With DD-PBE0 on HSE06 geometries, we obtain for the complex formed by La substituting for Hf and In substituting for Hf in monoclinic hafnium dioxide (P2_1/c, No. 14) (q = -1, S = 1/2, approximately C1 symmetry) (remark: this charge is never the stable one) a net spin on all the Hf atoms of -0.02 electrons, a net spin on all the In atoms of -0.01 electrons, a net spin on all the La atoms of 0.02 electrons and a net spin on all the O atoms of 1.00 electrons.

Calculations on Mg on Hf's site next to Si on Hf's site in HfZrO4 (Pc) (polar orthorhombic phase, Hf and Zr in alternate (001) planes, charge -1, spin 1/2, about C1 symmetry) with DD-PBE0 on HSE06 geometries (remark: this charge is never the stable one) yield a net spin on all the Hf atoms of -0.02 electrons, a net spin on all the Mg atoms of 0.00 electrons, a net spin on all the O atoms of 1.03 electrons, a net spin on all the Si atoms of 0.00 electrons and a net spin on all the Zr atoms of -0.01 electrons.

With DFT-HSE06, we obtain for the complex formed by N substituting for O and Hf substituting for Zr in monoclinic zirconium oxide (S = 1/2 center of charge +2 and roughly C1 symmetry, on the O site coordinated by 3 Zr at 2.09 Å on average) a net spin on all the Hf atoms of 0.00 electrons, a net spin on all the N atoms of 0.78 electrons, a net spin on all the O atoms of 0.22 electrons and a net spin on all the Zr atoms of 0.01 electrons.

With PBEsol on HSE06 geometries, we obtain for Mn on Hf's site in HfSiO4 (I41/amd) (charge 0, spin 3/2, about C2v symmetry) a net spin on all the Hf atoms of 0.01 electrons, a net spin on all the Mn atoms of 2.83 electrons, a net spin on all the O atoms of 0.14 electrons and a net spin on all the Si atoms of 0.02 electrons.

Calculations on Hf on Si's site next to Hf on Si's site in alpha-quartz SiO2 (P3221) (charge +1, spin 1/2, about C1 symmetry) with DFT-HSE06 yield a net spin on all the Hf atoms of -0.02 electrons, a net spin on all the O atoms of 1.02 electrons and a net spin on all the Si atoms of 0.00 electrons.